W2RhAl (space group I4/mmm) by SOGGA -> volume 15 Å³ per atom
SnGe2Si2C (space group P1) by HSE06 -> volume 19 Å³ per atom
orthorhombic CuGaSTe (space group I2$_{1}$2$_{1}$2$_{1}$, orthorhombic) by LDA -> volume 22 Å³ per atom
monoclinic Ca$_{2}$FeCo$_{3}$Si$_{2}$P$_{2}$ (space group C2, monoclinic), (001) biaxial strain, ε = +1.2% by optB88-vdW -> volume 15 Å³ per atom
tetragonal TiTa$_{2}$N (titanium tantalum nitride) (space group P4/nmm, tetragonal) by SCAN -> volume 14 Å³ per atom
tetragonal Ti-Mo-Cu compound Ti$_{3}$MoCu$_{2}$ (space group P4/mmm, tetragonal) by r²SCAN+rVV10 -> volume 15 Å³ per atom
trigonal AcScSeO$_{6}$ (space group P312, trigonal) by PBEsol -> volume 14 Å³ per atom
hexagonal Zr$_{2}$N$_{2}$Se (space group P6$_{3}$/mmc, hexagonal), (0001) biaxial strain, ε = -1% by r²SCAN -> volume 15 Å³ per atom